First-principles data

## rhombohedral Li15Cu8Sn6 (R-3m, no. 166)
r2SCAN meta-GGA results
width of the clear window above the lowest plasmon: 0.00 eV
width of the hyperbolic range of photon energy: 0.00 eV
chroma C*: 46
lightness L*: 79
redness a*: 3
yellowness b*: 46